Simulation summary

- diffusion of the pair of substitutional Ti and a vacancy on Al sites along the Σ3 (112)[1-10] symmetric tilt grain boundary in CsCl-type RhAl: DFT-r2SCAN (remark: not checked against measurements) segregation energy from the same defect in bulk RhAl (negative if bound) -0.04 eV